DFT results

formula, space group, system, functional, remark, result, lab value
InAlTeO2, Cm, -, HSE12s, -, density of states within about 0.2 eV of the Fermi level 0.094 states/eV per atom, -
tetragonal Au5Cu3, "I4mm, #107", -, HSE03, -, lowest optical phonon at the zone centre (negative if imaginary) 54.85 cm⁻¹, -
hexagonal HfTe2 (hafnium ditelluride), "P6_3mc, #186", -1.6% equibiaxial strain in (0001), r2SCAN+D3(BJ), -, strain normal to the (0001) plane 0.769 %, -
trigonal WSeTe, "P3m1, #156", -, rev-vdW-DF2, -, density of states within about 0.2 eV of the Fermi level 0.361 states/eV per atom, -
BeSnGe2As4, I-42m, -, DFT (r2SCAN), -, volume 23 Å³ per atom, -
C4Se6, P21/c, at 4 GPa, rVV10, -, volume 19 Å³ per atom, -
orthorhombic Al6PSb5, "Pmmm, #47", under an applied pressure of 4.5 GPa, LAK, -, density of states within about 0.4 eV of the Fermi level 0.409 states/eV per atom, -
tetragonal ordered Si0.5Ge0.5O2, "I-4, #82", "[100], [001] shear strain component = +3.6%", HSEsol, -, mean electron mass 0.53 electron masses, -
GaAlSe2, P-6m2, -, HSE06+D3, -, volume 25 Å³ per atom, -
orthorhombic Na4Cu2PSb, "Amm2, #38", -, DFT-PBEsol, -, bulk modulus 31 GPa, -
orthorhombic ordered SnSe0.8Te0.2, "Immm, #71", -, PET-OMat-S (machine-learned potential), -, lowest optical phonon at the zone centre (negative if imaginary) -48.48 cm⁻¹, -
tetragonal LaY3Ag4O4, "I4mm, #107", -2% equibiaxial strain in (100), DFT-PBEsol, -, volume 18 Å³ per atom, -
CrMoC2, P-6m2, -, MACE-MPA-0 (machine-learned potential), -, elastic constant C44 118.5 GPa; Poisson's ratio (Hill average) 0.311; longitudinal speed of sound in a polycrystal 8.276 km/s; transverse speed of sound in a polycrystal 4.333 km/s; elastic Debye temperature 682.5 K, -
monoclinic Zn2LuSbO6, "C2/m, #12", -, PBE0, -, calculated smallest direct gap 4.238 eV; median energy of the optical transitions 11.59 eV, -
cubic potassium tantalate, -, "+1% biaxial strain parallel to (110), zero out-of-plane strain", DFT (r2SCAN), -, "energy relative to the unstrained cell 3.564 meV/atom; mean in-plane stress, positive in tension 4.809 GPa", -
ilmenite-type zinc metatitanate, "R-3, #148", +3% equibiaxial strain in (0001), hybrid DFT (HSE06), -, calculated band gap 4.7 eV, unstrained ZnTiO3 (R-3): band gap = 3.1 eV
monoclinic SnLaCuAsP, "Cm, #8", -, PET-OMAD-S (machine-learned potential), without LO-TO splitting, top optical phonon 283 cm⁻¹, -
Ti2Co5NiAl4, I4/mmm, +1% uniaxial strain along [001], DFT (r2SCAN), -, "density of states within about 0.4 eV of the Fermi level 0.686 states/eV per atom; energy relative to the unstrained cell 0.780 meV/atom; uniaxial stress, positive in tension 1.363 GPa", -
trigonal Mo2SSeTe2, "P3m1, #156", -, rev-vdW-DF2, -, elastic constant C33 49.25 GPa; elastic constant C44 16.51 GPa; Poisson's ratio (Hill average) 0.211, -
orthorhombic CoGeNi2Si4, "Pmm2, #25", -, DFT (r2SCAN), "doubtful: the average over energy may be far from the value at the Fermi level itself, and can even change the other way", density of states within about 0.2 eV of the Fermi level 0.406 states/eV per atom, -
tetragonal MnFe3Ni12, "P4/mmm, #123", -, DFT-PBEsol, -, lattice constant a 3.495 Å; lattice constant c 13.97 Å; density 9.015 g/cm³; mean distance to the nearest neighbour 2.459 Å; shortest distance from Ni to its first shell of neighbours 2.449 Å; longest distance from Ni to its first shell of neighbours 2.496 Å, -
rhombohedral CaSnCl6, "R-3, #148", -, SCAN+rVV10, -, volume 26 Å³ per atom, -
trigonal Ga4Al4TeSe7, "P3m1, #156", -, rev-vdW-DF2, -, mean electron mass 0.47 electron masses, -
monoclinic TiSi3O8, "P2/m, #10", "+1.5% biaxial strain parallel to (001), zero out-of-plane strain", PBE0, -, calculated smallest direct gap 3.576 eV, -